{"compound": "EuPdSbO6", "space_group": "P-31c", "method": "r2SCAN shifted to the HSE06 gap", "n(E ⊥ c) at 589 nm": 2.31, "index of refraction for c-polarized light (589 nm)": 2.30}
{"compound": "Nd2MgRuO6", "space_group": "P21/c", "method": "r2SCAN shifted to the HSE06 gap", "n_a(589 nm)": 2.00, "refractive index n_b at 589 nm": 3.65, "index of refraction at 589 nm for light polarized perpendicular to the ab-plane": 3.44}
{"compound": "F2 K5 O4 Tc1", "space_group": "Amm2, orthorhombic", "method": "r2SCAN shifted to the HSE06 gap", "n_a(589 nm)": 1.65, "refractive index n_b at 589 nm": 1.65, "index of refraction for c-polarized light (589 nm)": 1.69}
{"compound": "C14H10N4O6S", "space_group": "P-1", "method": "r2SCAN+rVV10 shifted to the HSE06 gap", "index of refraction at 30° to the b-axis for a wavelength of 589 nm": 1.90, "refractive index at 589 nm for light polarized at 26° to a": 2.24, "refractive index (589 nm, 17° from c)": 2.86}
{"compound": "O24 P6 V1 W3", "space_group": "P1, triclinic", "method": "r2SCAN+U shifted to the HSE06 gap", "index of refraction at 29° to the b-axis for a wavelength of 589 nm": 1.89, "refractive index at 589 nm for light polarized at 58° to a": 1.95, "refractive index at 589 nm for light polarized nearly perpendicular to the ab plane": 2.07}
{"compound": "Br6 Mn1 Rb4", "space_group": "R-3c, rhombohedral", "method": "r2SCAN+U+rVV10 shifted to the HSE06 gap", "n(E ⊥ c) at 589 nm": 1.73, "index of refraction for c-polarized light (589 nm)": 1.74}
{"compound": "Au2 Ba1 F12", "space_group": "P1, triclinic", "method": "r2SCAN+rVV10 shifted to the HSE06 gap", "refractive index at 589 nm for light polarized at 24° to a": 1.77, "index of refraction at 32° to the b-axis for a wavelength of 589 nm": 1.80, "refractive index (589 nm, 20° from c)": 1.80}
{"compound": "C2 Li1 O6 Pb1", "space_group": "R-3, rhombohedral", "method": "r2SCAN shifted to the HSE06 gap", "n(E ⊥ c) at 589 nm": 2.76, "index of refraction for c-polarized light (589 nm)": 2.26}
{"compound": "Cs2 I4 Pt1", "space_group": "I4/mmm, tetragonal", "method": "r2SCAN+rVV10 shifted to the HSE06 gap", "n(E ⊥ c) at 589 nm": 2.07, "index of refraction for c-polarized light (589 nm)": 1.77}
{"compound": "Br1 I1 K1", "space_group": "I4/mmm, tetragonal", "method": "r2SCAN+rVV10 shifted to the HSE06 gap", "n(E ⊥ c) at 589 nm": 1.69, "index of refraction for c-polarized light (589 nm)": 3.15}
{"compound": "K1 Li1 O3 Zr1", "space_group": "Cmcm, orthorhombic", "method": "r2SCAN shifted to the HSE06 gap", "n_a(589 nm)": 1.92, "refractive index n_b at 589 nm": 1.78, "index of refraction for c-polarized light (589 nm)": 1.86}
{"compound": "Cs3 O6 Sb2 Sm1", "space_group": "P-3m1, trigonal", "method": "r2SCAN shifted to the HSE06 gap", "n(E ⊥ c) at 589 nm": 1.97, "index of refraction for c-polarized light (589 nm)": 1.88}